Simulation summary

formula	space group	functional	result
Mg4Ni5Sb4	R3m	r²SCAN	Ni-3d N(E_F) per eV per Ni atom 0.59; Sb-5s N(E_F) per eV per Sb atom 0.033; Sb-5p N(E_F) per eV per Sb atom 0.50
Ni3RuGa4	P4/mmm	r²SCAN	Ni-3d N(E_F) per eV per Ni atom 0.47; Ru-4d N(E_F) per eV per Ru atom 0.48; Ga-4s N(E_F) per eV per Ga atom 0.033; Ga-4p N(E_F) per eV per Ga atom 0.20
TaCoAu	I4mm	r²SCAN	Ta-5d N(E_F) per eV per Ta atom 0.30; Co-3d N(E_F) per eV per Co atom 0.15; Au-5d N(E_F) per eV per Au atom 0.029
RhCu₅	Cmmm	r²SCAN	Rh-4d N(E_F) per eV per Rh atom 0.90; Cu-3d N(E_F) per eV per Cu atom 0.16
YCoSn	Pnma	r²SCAN	Y-4d N(E_F) per eV per Y atom 0.58; Co-3d N(E_F) per eV per Co atom 0.71; Sn-5s N(E_F) per eV per Sn atom 0.010; Sn-5p N(E_F) per eV per Sn atom 0.18
NiCu12Au3	P4/mmm	r²SCAN	Ni-3d N(E_F) per eV per Ni atom 0.46; Cu-3d N(E_F) per eV per Cu atom 0.076; Au-5d N(E_F) per eV per Au atom 0.058
Zr₂TcRu	Fm-3m	r²SCAN	Zr-4d N(E_F) per eV per Zr atom 0.27; Tc-4d N(E_F) per eV per Tc atom 0.38; Ru-4d N(E_F) per eV per Ru atom 0.28
Ni₃RhS₆	R3	r²SCAN	Ni-3d N(E_F) per eV per Ni atom 0.26; Rh-4d N(E_F) per eV per Rh atom 0.18; S-3p N(E_F) per eV per S atom 0.22
SrIn₄	Cmcm	r²SCAN	Sr-4d N(E_F) per eV per Sr atom 0.50; In-5s N(E_F) per eV per In atom 0.075; In-5p N(E_F) per eV per In atom 0.40
La₄IrPd	C2/c	r²SCAN	La-5d N(E_F) per eV per La atom 1.14; La-4f N(E_F) per eV per La atom 0.10; Ir-5d N(E_F) per eV per Ir atom 0.19; Pd-4d N(E_F) per eV per Pd atom 0.098
CoRuSb6	C2/m	r²SCAN	Co-3d N(E_F) per eV per Co atom 0.56; Ru-4d N(E_F) per eV per Ru atom 1.01; Sb-5s N(E_F) per eV per Sb atom 0.019; Sb-5p N(E_F) per eV per Sb atom 0.54
Y2CrPt3Si4	P-4m2	r²SCAN	Y-4d N(E_F) per eV per Y atom 0.42; Cr-3d N(E_F) per eV per Cr atom 0.49; Pt-5d N(E_F) per eV per Pt atom 0.14; Si-3p N(E_F) per eV per Si atom 0.19